orthorhombic Cd1 F3 H3 Ti1 (Pmmm), substitutional O on the F site (1-fold site), 16.7% O doping; PW91 (remark: doubtful); average DOS within approximately ±0.4 eV of the Fermi level: 0.072 states/eV per atom
rhombohedral Cd2 S3 Se2 Zn3(11-20) (R3m), 7.9 Å thick film; LAK; ionization energy: 6.29 eV
rhombohedral La4 O12 Si1 Zr2 (R-3); MACE-MPA-0 (machine-learned potential) (remark: doubtful: the cell and its end members may not have kept one structure); ΔE_mix vs. R-3 La₄Zr₃O₁₂ and R-3 La₄Si₃O₁₂: 17.90 meV/atom
hexagonal P1 W1(11-20) (P-6m2), 11.2 Å thick film; MACE-MPA-0 (machine-learned potential); surface energy σ: 2.19 J/m2
orthorhombic Ca1 Hf1 Pt2(010) (Amm2), 10.1 Å thick film; DFT (LDA); surface energy σ: 1.50 J/m2
rhombohedral Ba4 Hf1 O6 (R-3c); SevenNet-0 (machine-learned potential); ΔHf: -2.90 eV per atom
orthorhombic ordered Nb₀.₅Ta₀.₅(100) (Cmmm), 6.5 Å thick film; PET-OMAD-S (machine-learned potential); surface energy σ: 2.68 J/m2
monoclinic Mo4 S5 Se1 Te2 (Cm), 2D sheet, layer number N = 1; DFT (LDA); calculated lowest direct band-gap energy E_dir: 1.491 eV
orthorhombic Ag2 Cl5 Na3 (Immm), neutral Na self-interstitial, 30-atom cell, chemical potentials of the pure elements; PBE+D3 (remark: doubtful: it includes the strain energy of another functional's geometry); E_form: 0.30 eV
cubic ordered PbTe₀.₂₅S₀.₇₅ (Pm-3m); DFT-PBE; highest Γ-point phonon frequency of the simulation cell: 112.7 1/cm
trigonal Hg2 Mg1 S3(11-20) (P3m1), 4.1 Å thick film; DFT-r2SCAN; mean distance to the closest neighbouring atom: 2.420 Å; z_max − z_min of the slab's atomic positions: 2.511 Å; closest atom–atom distance: 2.372 Å
AlCu (R-3m), (10-10) surface, 5.6 Å film; DFT-PBE; workfunction: 4.36 eV